Computed values

the gas-phase reaction Ir(MeCp)(cod) → Ir(cod) + MeCp, cod: 1,5-cyclooctadiene; a collision-limit estimate on r2SCAN-D4//PBE0-D3(BJ) (remark: not checked against measurements); upper-bound log10 k(p→∞) at 200 °C, with k in s⁻¹: -27.9; upper-bound log10 k(p→∞) at 300 °C, with k in s⁻¹: -19.3; upper-bound log10 k(p→∞) at 400 °C, with k in s⁻¹: -13.3
amorphous InGaZnO4 (a-InGaZnO4), In atom (bonded to 5 O and 1 H; to 6 O without the defect; 2.23 Å from the defect) at an O vacancy holding one H (charge +1; as H on metal; the missing O was bonded to 2 In, 1 Ga and 1 Zn; nearest metals Ga at 2.0 Å, In at 2.3 Å, Zn at 2.3 Å, In at 2.4 Å and Zn at 3.3 Å); LAK on r2SCAN geometries (remark: such values missed their lab check, which had only other elements; a learned potential made the glass); ¹¹⁵In C_Q: 149 MHz
BaMgGe in No. 129, r²SCAN geometry; LAK (remark: its Fermi surface is small, so slight doping could change this greatly); Fermi velocity averaged over the Fermi surface: 4.71 ×10⁵ m/s
amorphous In2O3 (a-In2O3), O atom (neighbours In at 2.13 Å (which has 6 O), In at 2.15 Å (5 O), In at 2.18 Å (6 O), In at 2.43 Å (5 O); 3.04 Å from the defect) at an O vacancy (charge +2; the missing O was bonded to 3 In; nearest metals In at 2.1 Å, In at 2.5 Å, In at 3.3 Å, In at 3.4 Å and In at 3.5 Å); LAK on r2SCAN geometries (remark: such values missed their lab check; a learned potential made the glass; includes a lasting rearrangement of the glass; the sign means little, as η is near 1); ¹⁷O C_Q: 1.71 MHz; η (EFG): 0.90
monoclinic HfO2, Sn incorporated on the Hf sublattice next to N incorporated on the O sublattice, charge +4, at a 3-fold site of O, C1 symmetry, local vibrational mode: the highest of 2; PBEsol at r2SCAN's lattice (remark: its lab check passed, but had no case like this); harmonic vibrational frequency: 1070 cm^-1
bare Mo(110), F atom (in F4Mo; bonded to Mo) of reacted MoF6 (split into F4Mo (on Mo) and 2 × F (on Mo)), coverage 0.89 per nm²; r2SCAN ΔSCF on r2SCAN+rVV10 geometries (remark: not checked against measurements; other products may be lower); ΔBE(F 1s) vs. F bonded to Mo in MoF6(g) (adsorbate-free surface work function Φ added): -4.67 eV; F 1s XPS shift due to initial-state effects, relative to Mo-bound F in MoF6 vapor, after adding the work function of the surface without adsorbate: -1.88 eV; final-state component ΔE_final of the F 1s shift from F bonded to Mo in MoF6 gas, after addition of the work function of the surface without adsorbate: -2.79 eV
Sc adatom on Al-terminated L12 Al3Sc(110), bulk-truncated surface, most stable termination; RPBE (remark: the same calculation in r2SCAN missed its lab check on pure metals' adatoms; its lowest form is Sc on Al's site plus Al adatom; uses lower magnetic states in which it wasn't relaxed); migration barrier along [001]: 0.87 eV; activation energy Q for [001] diffusion, formation plus migration, at exact stoichiometry and 300 °C: 1.55 eV; E‡ for migration parallel to [001], relative to the unreconstructed defect configuration: 0.87 eV; migration barrier perpendicular to [001]: 0.94 eV; total activation energy of diffusion (E_form + E_mig), direction perpendicular to [001], stoichiometric crystal at 300 °C: 1.62 eV; E_saddle (⊥ [001], relative to the unreconstructed defect): 0.94 eV
non-crystalline Si3N4, one Ne atom, transition-state structure in the ring of 5 Si and 5 N forming one cell's limiting constriction, whose centre lies 1.18 Å from the nearest atom of the undistorted network, shortest contact 2.20 Å from guest Ne to host N; r2SCAN+rVV10 (remark: a learned potential made the glass; bonds of the glass change); Bader charge on Ne: -0.08 e; maximum displacement d_max of any glass atom: 1.26 Å; glass strain energy: 2.37 eV; residual strain energy after gas removal: 1.69 eV